With PET-OMAD-S (machine-learned potential), we obtain for ordered Ag₃TeSe₃Br₀.₅Cl₀.₅ (R3m) an ω_max(Γ) of the simulation cell of 224.3 cm⁻¹ and an enthalpy of mixing ΔH_mix from the R3m end members Ag₃TeSe₃Br and Ag₃TeSe₃Cl of -0.245 meV per atom.
Calculations on a neutral V_P center (site 5 of 5) in ordered GaP₀.₆₂₅As₀.₃₇₅ (R3m) (48-atom host supercell) with HSE06 (remark: doubtful) yield a calculated largest Eg near the Fermi energy of 0.424 eV.
With HSE12s, we obtain for BaMg₅Pt₂ (Immm) an electronic density of states near the Fermi level (within about 0.2 eV) of 0.472 states/eV per atom.
With BEEF-vdW, we obtain for a neutral V_Sn center (next to 3 Rh) in Mg₄IrRhSn₂ (P6̄m2) (32-atom host supercell) an electronic density of states near the Fermi level (within about 0.4 eV) of 0.439 states/eV per atom.
With r2SCAN, we obtain for La2GdAl3F18 (Immm) (remark: doubtful) a direction-averaged hole mass mh (harmonic mean) of 9.283 m_e.
Calculations on a Pd_Sn center in Ti₂Sn (P6₃/mmc) (Pd doping level: 16.7%) with HSE06 yield an electronic density of states near the Fermi level (within about 0.4 eV) of 0.653 states/eV per atom.
With PBEsol, we obtain for CuSbSe (Pmn2₁) a wavenumber of the lowest-lying optical phonon at the Brillouin zone centre (negative if imaginary) of 54.38 cm⁻¹.
Calculations on ordered Cd₀.₅Hg₀.₅Te (P3m1) with r2SCAN yield a calculated Eg of 0.19 eV.
Calculations on a neutral V_Au center in Ba₂AuSb (P4/mmm) (32-atom cell, chemical potentials of the pure elements) with vdW-DF2 (remark: doubtful: it includes the strain energy of another functional's geometry) yield a defect formation energy of 1.48 eV.
Calculations on the (110) MgPtAgGa surface (F4̄3m) (film thickness 6.7 Å) with MS-PBEl (remark: doubtful) yield an electronic density of states near the Fermi level (within about 0.2 eV) of 0.340 states/eV per atom.
Calculations on a Cl_Se center in ordered BaSe₀.₅Te₀.₅ (Pmmn) (site fraction 1/8) with r2SCAN (remark: doubtful) yield a substitutional energy of 0.20 eV.
With HSE06, we obtain for trichromium dicarbide (Cmcm) an electronic density of states near the Fermi level (within about 0.2 eV) of 0.418 states/eV per atom.
Calculations on a neutral V_Ag center (site 3 of 7) in AuAg₁₄Bi (Amm2) (32-atom host supercell) with r2SCAN+rVV10 yield an electronic density of states near the Fermi level (within about 0.4 eV) of 0.285 states/eV per atom.
With HSE06, we obtain for ordered Mg₁.₅Zn₀.₅IrSi (P3m1) an electronic density of states near the Fermi level (within about 0.4 eV) of 0.213 states/eV per atom.
With r2SCAN, we obtain for a Pd_Zr center in Zr₃O (R3̄c) (site fraction 1/24) an electronic density of states near the Fermi level (within about 0.4 eV) of 0.610 states/eV per atom.
Calculations on a (100) film of BaZrN2 (about 10 Å thick, with Pb for the outermost Ba) with PBEsol yield an ionisation energy of 4.03 eV.
Calculations on a neutral V_Co center (next to 4 Co, 4 Ru and 4 W) in TiWRu₃Co₃ (P4mm) (32-atom cell, chemical potentials of the pure elements) with PBEsol yield a defect formation energy of 2.49 eV.
Calculations on a N_O center in Na₂TlPO₄ (I4̄2m) (site fraction 1/16) with r2SCAN+D4 yield a M_tot per cell of 1 μ_B and a highest spin moment of any atom of 0.470 μ_B.
With r2SCAN+rVV10, we obtain for a Fe_Mn center in a sheet of manganese disulphide (Fe doping level: 14.3%) (remark: doubtful: the moment doesn't fit the electron count, so bands are partly filled on this k-mesh) a M_tot per cell of 19.75 μ_B and a highest spin moment of any atom of 3.047 μ_B.
Calculations on MnB₂SnO₆ (R3̄) with PBEsol+DMFT yield a maximum PM-phase persistent d-shell moment of 4.872 μ_B and a largest instantaneous d-shell magnetic moment of 4.885 μ_B.
With r2SCAN, we obtain for Mn₄Rh₄Co₃IrSi₄ (P4̄3m) a formation energy per atom of -0.63 eV atom⁻¹.
With HSE06, we obtain for the (10-10) surface of SrAu2AgZn2 (P-3m1) (15.4 Å film) an electron work function of 3.97 eV.
Calculations on the (112̄0) Ti₂Co₂NiSi₄ surface (P3̄m1) (film thickness 3.8 Å) with PBEsol yield a specific surface energy of 1.95 J m⁻².
With HSE06, we obtain for a Cu_Ge center (site 2 of 3) in Ge₃Sb₂Se₃Te₃ (Cm) (site fraction 1/9) an electronic density of states near the Fermi level (within about 0.4 eV) of 0.158 states/eV per atom.
Calculations on an isolated sheet of ordered HfS₁.₅Se₀.₅ with PBEsol yield a conduction band minimum below the vacuum level of 5.14 eV.
Calculations on the (110) Ca₂AuGa surface (P4/mmm) (film thickness 7.6 Å) with PBEsol yield an electron work function of 3.29 eV.
Calculations on an isolated sheet of HfPtSe₃Te (C2/m) (2-layer-thick film) with rev-vdW-DF2 (remark: doubtful) yield an electron work function of 4.84 eV.
With MACE-MPA-0 (machine-learned potential), we obtain for an Ag_Au center (next to 2 Au, 2 In and 6 Ni) in Ni₂Au₂In (C2/c) (site fraction 1/12) a substitutional energy of 0.29 eV.
With WC, we obtain for a K_Ba center (site 2 of 2) in Ba₃ZrFe₂O₉ (P3̄m1) (site fraction 1/9) (remark: doubtful: the cells may differ in a second way, such as a distortion that only some of them made, so their differences needn't come from the stated change) a highest spin moment of any atom of 3.763 μ_B.
Calculations on a neutral Ba_Sr center in BaSr₂CrF₈ (P1̄) (36-atom host supercell) with HSE06 yield a calculated largest Eg near the Fermi energy of 4.672 eV, a calculated ε(lowest unoccupied) − ε(highest occupied) of 4.672 eV, a M_tot per cell of 12 μ_B and a highest spin moment of any atom of 3.297 μ_B.
Calculations on ordered LiSr₀.₅Ca₀.₅MgSiN₃ (C2) with r2SCAN yield a volume per atom of 12.0 Å^3/atom.
With PBEsol, we obtain for Al₂B₃P₄As (R3m) a volume per atom of 15.3 Å^3/atom.